Relaxed structures from a DFT study of MoF6 adsorbed on Si-terminated tetragonal MoSi2(112) precovered with 6.5 CH3 per nm²

They can include metastable forms and reference structures, such as a clean host or a free molecule. Learned potentials proposed many of the starting structures, and made any amorphous part.

A slab (C8F6H24Mo25Si60, net moment 1.1 μB), relaxed in rev-vdW-DF2 with the first 48 atoms held:
123
Lattice="12.8556 0 0 -3.222 9.6417 0 0 0 27.5" pbc="T T F"
Si 3.178 3.18 6
Si 9.606 3.18 6
Si -0.039 6.394 6
Si 6.389 6.394 6
Si 3.172 9.608 6
Si 9.6 9.608 6
Si 5.609 2.397 6.673
Si 12.036 2.397 6.673
Si 2.392 5.611 6.673
Si 8.82 5.611 6.673
Si -0.825 8.825 6.673
Si 5.603 8.825 6.673
Mo 1.581 1.583 7.321
Mo 8.009 1.583 7.321
Mo 4.793 4.797 7.321
Mo 11.22 4.797 7.321
Mo 1.576 8.011 7.321
Mo 8.004 8.011 7.321
Si 3.982 0.769 7.968
Si 10.41 0.769 7.968
Si 0.765 3.983 7.968
Si 7.193 3.983 7.968
Si 3.977 7.197 7.968
Si 10.404 7.197 7.968
Si 3.196 3.199 8.641
Si 9.624 3.199 8.641
Si -0.02 6.413 8.641
Si 6.407 6.413 8.641
Si 3.191 9.627 8.641
Si 9.619 9.627 8.641
Mo 5.597 2.385 9.289
Mo 12.024 2.385 9.289
Mo 2.38 5.599 9.289
Mo 8.808 5.599 9.289
Mo -0.836 8.813 9.289
Mo 5.591 8.813 9.289
Si 1.57 1.571 9.937
Si 7.997 1.571 9.937
Si 4.781 4.785 9.937
Si 11.209 4.785 9.937
Si 1.564 7.999 9.937
Si 7.992 7.999 9.937
Si 4 0.787 10.609
Si 10.428 0.787 10.609
Si 0.784 4.001 10.609
Si 7.212 4.001 10.609
Si 3.995 7.215 10.609
Si 10.423 7.215 10.609
Mo 3.188 3.191 11.211
Mo 9.624 3.2 11.241
Mo 6.4 6.406 11.212
Mo 3.185 9.623 11.248
Mo 9.612 9.621 11.198
Mo -0.016 6.41 11.259
Si 5.58 2.403 11.914
Si 12.061 2.364 11.911
Si 2.38 5.604 11.876
Si 8.769 5.657 11.924
Si -0.845 8.837 11.921
Si 5.65 8.773 11.924
Si 4.821 4.808 12.491
Si 8.086 8.089 12.6
Si 1.615 1.629 12.681
Si 7.984 1.586 12.721
Si 11.206 4.767 12.76
Si 1.575 8 12.787
Mo 3.997 0.813 13.132
Mo 10.426 0.807 13.121
Mo 0.8 4.005 13.149
Mo 7.2 4.041 13.145
Mo -2.416 7.228 13.126
Mo 4.054 7.195 13.152
Si 9.597 3.107 13.808
Si 3.084 9.62 13.814
Si -0.08 6.349 13.857
Si 2.669 5.411 14.366
Si 9.254 9.308 14.438
Si -0.684 2.281 14.516
Si 5.539 2.543 14.53
Si 2.983 2.928 14.45
Si 9.154 5.416 14.527
Si 5.874 5.831 14.46
Si -1.061 9.085 14.495
Si 5.394 9.131 14.529
F 2.628 5.554 16.126
H 7.909 8.057 16.073
H 1.616 1.851 16.206
C 2.478 2.524 16.24
C 8.746 8.758 16.195
C 5.828 2.338 16.408
C 11.901 2.587 16.389
C 9.322 5.312 16.423
C 5.897 5.811 16.358
C -0.87 8.969 16.389
C 5.271 9.314 16.42
H 8.349 0.746 16.627
H 6.904 2.461 16.606
H -0.807 3.659 16.593
H 10.88 2.295 16.678
H 6.569 5.037 16.746
H 10.386 5.444 16.68
H 6.232 6.788 16.739
H -1.02 7.929 16.702
F 2 8.058 16.681
H 9.551 8.235 16.723
H 0.139 9.285 16.677
H 5.514 1.343 16.756
H 3.277 2.014 16.791
H 2.181 3.417 16.801
H 8.979 4.338 16.803
H 4.887 5.66 16.762
H 4.417 8.755 16.827
H 8.402 9.596 16.818
H 8.757 6.104 16.93
H 6.186 9.006 16.94
H -1.594 9.602 16.915
H -0.245 2.034 17.02
H 5.29 3.103 16.986
F 0.124 6.09 17.017
Mo 1.79 6.566 17.822
F 3.537 6.891 18.454
F 1.804 4.899 18.661
F 0.971 7.514 19.196

A slab (C8F6H24Mo25Si60, net moment 1.2 μB), relaxed in rev-vdW-DF2 with the first 48 atoms held:
123
Lattice="12.8556 0 0 -3.222 9.6417 0 0 0 27.5" pbc="T T F"
Si 3.178 3.18 6
Si 9.606 3.18 6
Si -0.039 6.394 6
Si 6.389 6.394 6
Si 3.172 9.608 6
Si 9.6 9.608 6
Si 5.609 2.397 6.673
Si 12.036 2.397 6.673
Si 2.392 5.611 6.673
Si 8.82 5.611 6.673
Si -0.825 8.825 6.673
Si 5.603 8.825 6.673
Mo 1.581 1.583 7.321
Mo 8.009 1.583 7.321
Mo 4.793 4.797 7.321
Mo 11.22 4.797 7.321
Mo 1.576 8.011 7.321
Mo 8.004 8.011 7.321
Si 3.982 0.769 7.968
Si 10.41 0.769 7.968
Si 0.765 3.983 7.968
Si 7.193 3.983 7.968
Si 3.977 7.197 7.968
Si 10.404 7.197 7.968
Si 3.196 3.199 8.641
Si 9.624 3.199 8.641
Si -0.02 6.413 8.641
Si 6.407 6.413 8.641
Si 3.191 9.627 8.641
Si 9.619 9.627 8.641
Mo 5.597 2.385 9.289
Mo 12.024 2.385 9.289
Mo 2.38 5.599 9.289
Mo 8.808 5.599 9.289
Mo -0.836 8.813 9.289
Mo 5.591 8.813 9.289
Si 1.57 1.571 9.937
Si 7.997 1.571 9.937
Si 4.781 4.785 9.937
Si 11.209 4.785 9.937
Si 1.564 7.999 9.937
Si 7.992 7.999 9.937
Si 4 0.787 10.609
Si 10.428 0.787 10.609
Si 0.784 4.001 10.609
Si 7.212 4.001 10.609
Si 3.995 7.215 10.609
Si 10.423 7.215 10.609
Mo 9.595 9.625 11.207
Mo 3.202 3.188 11.259
Mo 9.637 3.187 11.3
Mo -0.029 6.41 11.265
Mo 6.43 6.425 11.291
Mo 3.192 9.634 11.253
Si -0.85 8.857 11.85
Si 5.618 2.4 11.872
Si 2.391 5.603 11.874
Si 5.613 8.835 11.89
Si 12.007 2.362 11.966
Si 8.81 5.625 12.004
Si 1.63 1.551 12.636
Si -1.551 4.763 12.561
Si 7.995 1.579 12.685
Si 1.563 8.006 12.73
Si 8.076 8.074 12.66
Si 4.727 4.773 12.755
Mo 4.017 0.788 13.145
Mo 0.832 3.988 13.113
Mo 7.161 3.973 13.132
Mo 3.965 7.22 13.087
Mo -2.346 7.265 13.127
Mo 10.428 0.749 13.259
Si 3.187 3.141 13.848
Si 6.228 6.462 13.774
Si 3.155 9.586 13.825
Si 9.493 3.365 13.893
Si 0.017 6.332 13.851
Si -0.042 1.865 14.413
Si -0.727 8.846 14.38
Si 5.691 2.333 14.5
Si 2.489 5.645 14.509
Si 5.428 8.847 14.527
Si 9.335 9.11 14.512
Si 10.349 5.471 14.755
H 7.411 4.459 15.1
C 7.012 5.529 15.221
H 10.248 1.089 15.282
C 9.814 2.139 15.351
H 7.883 6.085 15.599
H 8.833 1.975 15.822
H 6.243 5.447 16.005
H 10.489 2.641 16.057
F -0.752 8.605 16.113
C 0.203 2.292 16.263
C 5.811 2.432 16.395
H 0.107 3.375 16.423
C 2.628 5.552 16.396
C 5.37 8.724 16.43
C 8.951 8.788 16.356
H 1.245 2.012 16.5
H 8.613 7.748 16.477
C 10.629 5.313 16.625
H 6.759 2.901 16.702
H 3.659 5.257 16.653
H 4.354 8.423 16.726
H 8.161 9.443 16.748
H 5.749 1.426 16.829
H 4.979 3.024 16.806
H 1.933 4.831 16.847
H 2.439 6.548 16.821
H 6.082 7.961 16.783
H 8.833 0.025 16.942
H -1.346 4.708 16.877
H -0.453 1.757 16.963
F 1.913 8.898 17.003
H 9.843 8.916 16.985
H 9.748 4.847 17.096
H -2.079 6.312 17.058
F 3.265 1.106 17.501
Mo 0.269 8.952 17.998
F 0.295 7.082 18.058
F -1.441 8.961 18.811
F 1.154 9.265 19.604

A slab (C8F6H24Mo25Si60, net moment 0.7 μB), relaxed in rev-vdW-DF2 with the first 48 atoms held:
123
Lattice="12.8556 0 0 -3.222 9.6417 0 0 0 27.5" pbc="T T F"
Si 3.178 3.18 6
Si 9.606 3.18 6
Si -0.039 6.394 6
Si 6.389 6.394 6
Si 3.172 9.608 6
Si 9.6 9.608 6
Si 5.609 2.397 6.673
Si 12.036 2.397 6.673
Si 2.392 5.611 6.673
Si 8.82 5.611 6.673
Si -0.825 8.825 6.673
Si 5.603 8.825 6.673
Mo 1.581 1.583 7.321
Mo 8.009 1.583 7.321
Mo 4.793 4.797 7.321
Mo 11.22 4.797 7.321
Mo 1.576 8.011 7.321
Mo 8.004 8.011 7.321
Si 3.982 0.769 7.968
Si 10.41 0.769 7.968
Si 0.765 3.983 7.968
Si 7.193 3.983 7.968
Si 3.977 7.197 7.968
Si 10.404 7.197 7.968
Si 3.196 3.199 8.641
Si 9.624 3.199 8.641
Si -0.02 6.413 8.641
Si 6.407 6.413 8.641
Si 3.191 9.627 8.641
Si 9.619 9.627 8.641
Mo 5.597 2.385 9.289
Mo 12.024 2.385 9.289
Mo 2.38 5.599 9.289
Mo 8.808 5.599 9.289
Mo -0.836 8.813 9.289
Mo 5.591 8.813 9.289
Si 1.57 1.571 9.937
Si 7.997 1.571 9.937
Si 4.781 4.785 9.937
Si 11.209 4.785 9.937
Si 1.564 7.999 9.937
Si 7.992 7.999 9.937
Si 4 0.787 10.609
Si 10.428 0.787 10.609
Si 0.784 4.001 10.609
Si 7.212 4.001 10.609
Si 3.995 7.215 10.609
Si 10.423 7.215 10.609
Mo 3.187 3.187 11.208
Mo -0.023 6.402 11.248
Mo 6.427 6.436 11.238
Mo 3.206 9.626 11.241
Mo 9.626 3.188 11.286
Mo 9.615 9.638 11.27
Si 11.962 2.478 11.848
Si 5.593 2.415 11.871
Si 2.414 5.572 11.87
Si 8.822 5.627 11.888
Si -0.853 8.824 11.918
Si 5.609 8.816 11.882
Si 1.817 1.592 12.567
Si 7.978 1.566 12.738
Si 1.573 7.982 12.73
Si 8.031 8.049 12.653
Si 11.228 4.799 12.784
Si 4.665 4.658 13.024
Mo 4.07 0.769 13.127
Mo 0.829 4.009 13.142
Mo 7.185 4.009 13.092
Mo 3.992 7.188 13.1
Mo 10.412 0.739 13.213
Mo 10.421 7.217 13.154
Si 9.465 3.321 13.837
Si -0.026 6.346 13.817
Si 6.364 6.376 13.774
Si 3.178 9.556 13.811
Si -0.086 1.661 13.907
Si 3.07 2.987 14.326
Si 5.653 2.438 14.479
Si 2.454 5.644 14.469
Si 8.72 5.708 14.54
Si -0.582 8.683 14.533
Si 5.542 8.776 14.504
Si 9.309 9.038 14.567
H 10.354 1.163 15.221
C 10.095 2.274 15.291
H 10.972 2.756 15.744
H 9.267 2.263 16.019
C 2.678 2.694 16.181
C 2.5 5.944 16.341
C 5.919 2.41 16.366
H 1.603 2.815 16.377
C 8.663 5.595 16.437
C -0.477 8.601 16.435
C 5.397 8.768 16.412
C 8.949 8.957 16.428
H 2.982 1.68 16.47
H 2.298 7.016 16.496
H 6.974 2.162 16.561
H 7.956 8.531 16.616
H 3.512 5.739 16.728
H 0.577 8.736 16.726
H 4.333 8.722 16.685
H 3.215 3.402 16.829
H 5.729 3.408 16.791
H 8.401 4.576 16.755
F -0.911 4.698 16.765
H 7.901 6.282 16.833
H -0.829 7.631 16.817
H 5.881 7.869 16.825
H 9.066 0.009 16.892
H 12.201 0.324 16.868
H 5.284 1.676 16.881
H 1.766 5.358 16.905
H 9.632 5.857 16.88
H 9.687 8.33 16.945
H -1.06 9.403 16.913
F -0.304 2.383 17.837
F 10.138 3.363 18.219
Mo -0.976 4.006 18.543
F 0.779 4.6 18.817
F -1.669 5.656 19.085
F -1.031 3.312 20.263

A slab (C8F6H24Mo25Si60, net moment 1.2 μB), relaxed in rev-vdW-DF2 with the first 48 atoms held:
123
Lattice="12.8556 0 0 -3.222 9.6417 0 0 0 27.5" pbc="T T F"
Si 3.178 3.18 6
Si 9.606 3.18 6
Si -0.039 6.394 6
Si 6.389 6.394 6
Si 3.172 9.608 6
Si 9.6 9.608 6
Si 5.609 2.397 6.673
Si 12.036 2.397 6.673
Si 2.392 5.611 6.673
Si 8.82 5.611 6.673
Si -0.825 8.825 6.673
Si 5.603 8.825 6.673
Mo 1.581 1.583 7.321
Mo 8.009 1.583 7.321
Mo 4.793 4.797 7.321
Mo 11.22 4.797 7.321
Mo 1.576 8.011 7.321
Mo 8.004 8.011 7.321
Si 3.982 0.769 7.968
Si 10.41 0.769 7.968
Si 0.765 3.983 7.968
Si 7.193 3.983 7.968
Si 3.977 7.197 7.968
Si 10.404 7.197 7.968
Si 3.196 3.199 8.641
Si 9.624 3.199 8.641
Si -0.02 6.413 8.641
Si 6.407 6.413 8.641
Si 3.191 9.627 8.641
Si 9.619 9.627 8.641
Mo 5.597 2.385 9.289
Mo 12.024 2.385 9.289
Mo 2.38 5.599 9.289
Mo 8.808 5.599 9.289
Mo -0.836 8.813 9.289
Mo 5.591 8.813 9.289
Si 1.57 1.571 9.937
Si 7.997 1.571 9.937
Si 4.781 4.785 9.937
Si 11.209 4.785 9.937
Si 1.564 7.999 9.937
Si 7.992 7.999 9.937
Si 4 0.787 10.609
Si 10.428 0.787 10.609
Si 0.784 4.001 10.609
Si 7.212 4.001 10.609
Si 3.995 7.215 10.609
Si 10.423 7.215 10.609
Mo 9.595 9.625 11.208
Mo 3.203 3.188 11.258
Mo 9.637 3.187 11.303
Mo -0.029 6.41 11.261
Mo 6.429 6.424 11.291
Mo 3.191 9.634 11.253
Si 5.617 2.4 11.873
Si 2.392 5.602 11.874
Si 5.613 8.834 11.889
Si -0.849 8.855 11.851
Si 12.006 2.361 11.967
Si 8.809 5.627 12.005
Si 1.627 1.556 12.633
Si -1.549 4.765 12.56
Si 7.994 1.58 12.683
Si 1.563 8.01 12.73
Si 8.077 8.073 12.661
Si 4.727 4.774 12.756
Mo 4.014 0.788 13.147
Mo 0.831 3.987 13.111
Mo 7.16 3.974 13.131
Mo 3.964 7.219 13.087
Mo -2.344 7.264 13.129
Mo 10.427 0.748 13.258
Si 3.185 3.144 13.848
Si 0.019 6.338 13.837
Si 6.229 6.461 13.773
Si 3.155 9.59 13.825
Si 9.49 3.369 13.901
Si -0.057 1.878 14.419
Si -0.758 8.87 14.383
Si 5.688 2.337 14.502
Si 2.471 5.659 14.51
Si 5.425 8.844 14.526
Si 9.336 9.121 14.511
Si 10.375 5.467 14.765
H 7.413 4.454 15.094
C 7.021 5.529 15.215
H 10.229 1.075 15.27
C 9.801 2.128 15.346
H 7.901 6.076 15.585
H 8.818 1.964 15.814
H 6.259 5.45 16.007
H 10.478 2.615 16.058
F -0.759 8.582 16.111
C 0.143 2.332 16.267
C 8.933 8.789 16.349
C 5.817 2.445 16.396
H -0.081 3.394 16.431
C 2.593 5.559 16.398
H 8.537 7.767 16.446
C 5.363 8.721 16.43
H 1.211 2.17 16.497
C 10.742 5.36 16.627
H 6.761 2.926 16.695
H 3.624 5.277 16.666
H 4.346 8.417 16.721
H 8.173 9.474 16.749
H 5.769 1.44 16.834
H 4.98 3.028 16.808
H 1.903 4.825 16.836
H -1.035 5.421 16.834
H 2.385 6.55 16.827
H 6.075 7.96 16.784
H 8.822 0.022 16.943
H -0.444 1.722 16.968
F 1.888 8.935 16.977
H 9.826 8.862 16.985
H 10.335 4.46 17.107
H 10.287 6.245 17.1
F 3.232 1.159 17.405
Mo 0.25 9.026 17.977
F 0.314 7.161 18.148
F -1.459 9.053 18.784
F 1.135 9.435 19.562

A slab (C8F6H24Mo25Si60, net moment 1.7 μB), relaxed in rev-vdW-DF2 with the first 48 atoms held:
123
Lattice="12.8556 0 0 -3.222 9.6417 0 0 0 27.5" pbc="T T F"
Si 3.178 3.18 6
Si 9.606 3.18 6
Si -0.039 6.394 6
Si 6.389 6.394 6
Si 3.172 9.608 6
Si 9.6 9.608 6
Si 5.609 2.397 6.673
Si 12.036 2.397 6.673
Si 2.392 5.611 6.673
Si 8.82 5.611 6.673
Si -0.825 8.825 6.673
Si 5.603 8.825 6.673
Mo 1.581 1.583 7.321
Mo 8.009 1.583 7.321
Mo 4.793 4.797 7.321
Mo 11.22 4.797 7.321
Mo 1.576 8.011 7.321
Mo 8.004 8.011 7.321
Si 3.982 0.769 7.968
Si 10.41 0.769 7.968
Si 0.765 3.983 7.968
Si 7.193 3.983 7.968
Si 3.977 7.197 7.968
Si 10.404 7.197 7.968
Si 3.196 3.199 8.641
Si 9.624 3.199 8.641
Si -0.02 6.413 8.641
Si 6.407 6.413 8.641
Si 3.191 9.627 8.641
Si 9.619 9.627 8.641
Mo 5.597 2.385 9.289
Mo 12.024 2.385 9.289
Mo 2.38 5.599 9.289
Mo 8.808 5.599 9.289
Mo -0.836 8.813 9.289
Mo 5.591 8.813 9.289
Si 1.57 1.571 9.937
Si 7.997 1.571 9.937
Si 4.781 4.785 9.937
Si 11.209 4.785 9.937
Si 1.564 7.999 9.937
Si 7.992 7.999 9.937
Si 4 0.787 10.609
Si 10.428 0.787 10.609
Si 0.784 4.001 10.609
Si 7.212 4.001 10.609
Si 3.995 7.215 10.609
Si 10.423 7.215 10.609
Mo 3.207 3.195 11.249
Mo 9.616 3.183 11.215
Mo -0.024 6.412 11.242
Mo 6.393 6.409 11.209
Mo 3.191 9.613 11.21
Mo 12.823 0.003 11.269
Si 2.404 5.623 11.846
Si 5.633 2.361 11.923
Si 12.037 2.373 11.911
Si 8.794 5.581 11.927
Si -0.806 8.845 11.88
Si 5.592 8.802 11.947
Si 8.058 1.616 12.637
Si 11.168 4.914 12.606
Si 4.857 4.816 12.664
Si 7.95 7.996 12.722
Si 1.627 8.061 12.685
Si 1.575 1.6 12.807
Mo 4.022 0.79 13.132
Mo 0.798 4.055 13.086
Mo 3.999 7.215 13.149
Mo 10.417 7.256 13.079
Mo 10.396 0.821 13.228
Mo 7.242 3.979 13.153
Si 3.194 3.151 13.81
Si -0.062 6.449 13.811
Si -3.142 9.533 13.81
Si 11.569 3.21 14.275
Si 2.424 5.581 14.384
Si 8.508 5.956 14.442
Si 6.008 6.12 14.415
Si 5.817 2.233 14.537
Si 9.189 2.966 14.483
Si -0.768 8.819 14.526
Si 5.358 9.022 14.495
Si 2.868 9.334 14.482
H 10.814 0.724 15.25
C 11.888 0.348 15.324
H 12.408 1.096 15.937
H 8.562 9.055 15.892
F -0.899 3.299 15.978
H 4.806 4.794 16.123
F 2.193 5.417 16.091
C 5.439 5.688 16.194
H 1.833 7.794 16.174
C 2.292 8.79 16.227
C 8.982 6.096 16.292
C 5.633 2.381 16.445
C 8.997 2.663 16.36
H 10 5.703 16.441
C -1.038 8.904 16.413
C 5.805 8.867 16.359
H 8.213 1.914 16.525
H 6.645 8.168 16.477
H 4.816 6.486 16.612
H 9.003 7.159 16.576
H 1.549 9.49 16.625
H 4.57 2.441 16.725
F 1.69 2.79 16.656
H -2.041 8.538 16.672
H 9.329 0.188 16.785
H 2.284 0.304 16.755
H 9.926 2.322 16.838
H 6.149 3.274 16.81
H 8.683 3.584 16.867
H 6.256 5.479 16.898
F -0.35 5.739 16.859
H -0.312 8.274 16.942
H 3.117 8.732 16.949
H 6.07 1.513 16.955
H 8.292 5.58 16.973
H 4.973 8.474 16.954
Mo 0.686 4.238 17.326
F -0.398 3.365 18.578
F 1.795 4.901 18.672

A slab (C8H24Mo24Si60), relaxed in rev-vdW-DF2 with the first 48 atoms held:
116
Lattice="12.8556 0 0 -3.222 9.6417 0 0 0 27.5" pbc="T T F"
Si 3.178 3.18 6
Si 9.606 3.18 6
Si -0.039 6.394 6
Si 6.389 6.394 6
Si 3.172 9.608 6
Si 9.6 9.608 6
Si 5.609 2.397 6.673
Si 12.036 2.397 6.673
Si 2.392 5.611 6.673
Si 8.82 5.611 6.673
Si -0.825 8.825 6.673
Si 5.603 8.825 6.673
Mo 1.581 1.583 7.321
Mo 8.009 1.583 7.321
Mo 4.793 4.797 7.321
Mo 11.22 4.797 7.321
Mo 1.576 8.011 7.321
Mo 8.004 8.011 7.321
Si 3.982 0.769 7.968
Si 10.41 0.769 7.968
Si 0.765 3.983 7.968
Si 7.193 3.983 7.968
Si 3.977 7.197 7.968
Si 10.404 7.197 7.968
Si 3.196 3.199 8.641
Si 9.624 3.199 8.641
Si -0.02 6.413 8.641
Si 6.407 6.413 8.641
Si 3.191 9.627 8.641
Si 9.619 9.627 8.641
Mo 5.597 2.385 9.289
Mo 12.024 2.385 9.289
Mo 2.38 5.599 9.289
Mo 8.808 5.599 9.289
Mo -0.836 8.813 9.289
Mo 5.591 8.813 9.289
Si 1.57 1.571 9.937
Si 7.997 1.571 9.937
Si 4.781 4.785 9.937
Si 11.209 4.785 9.937
Si 1.564 7.999 9.937
Si 7.992 7.999 9.937
Si 4 0.787 10.609
Si 10.428 0.787 10.609
Si 0.784 4.001 10.609
Si 7.212 4.001 10.609
Si 3.995 7.215 10.609
Si 10.423 7.215 10.609
Mo 9.596 9.629 11.23
Mo 3.208 3.193 11.259
Mo 9.637 3.184 11.318
Mo -0.035 6.408 11.269
Mo 6.427 6.425 11.299
Mo 3.188 9.635 11.265
Si -0.79 8.79 11.847
Si 5.614 2.396 11.87
Si 2.384 5.614 11.873
Si 5.608 8.834 11.887
Si 11.995 2.361 11.962
Si 8.803 5.619 12.014
Si 1.616 1.645 12.512
Si -1.55 4.762 12.548
Si 8.049 8.047 12.593
Si 8.001 1.58 12.686
Si 4.72 4.778 12.753
Si 1.548 8.015 12.77
Mo 0.822 3.982 13.12
Mo 7.156 3.966 13.146
Mo 3.959 7.22 13.09
Mo -2.382 7.276 13.139
Mo 3.998 0.809 13.158
Mo 10.457 0.725 13.285
Si 6.197 6.44 13.782
Si 3.144 9.614 13.833
Si 3.167 3.193 13.856
Si 9.483 3.372 13.919
Si -0.042 6.343 13.858
Si -1.294 9.404 14.148
Si -0.026 1.818 14.404
Si 5.587 2.415 14.491
Si 2.351 5.774 14.5
Si 5.398 8.865 14.518
Si 9.118 8.997 14.563
Si 10.394 5.455 14.749
H 7.393 4.443 15.115
C 7.03 5.533 15.22
H 10.225 1.081 15.297
C 9.811 2.14 15.37
H 7.928 6.078 15.544
H 8.829 1.986 15.842
H 6.289 5.487 16.034
H 10.493 2.632 16.074
C 0.223 2.225 16.27
C 5.559 2.425 16.403
H 0.095 3.304 16.43
C 2.414 5.719 16.408
C 5.368 8.716 16.43
C 8.961 8.691 16.447
H 1.278 1.983 16.49
C 10.724 5.33 16.624
H 8.612 7.664 16.627
H 3.428 5.437 16.735
H 4.38 8.332 16.727
H 4.822 1.696 16.773
H 6.55 2.16 16.806
H 5.289 3.422 16.785
H 1.692 5.008 16.836
H 2.198 6.727 16.797
H 6.132 8.001 16.77
H 8.766 0.028 16.949
H -1.419 4.538 16.891
H -2.907 8.791 16.924
H 8.26 9.38 16.939
H -0.412 1.67 16.974
H -1.743 6.292 16.989
H 9.774 5.115 17.143
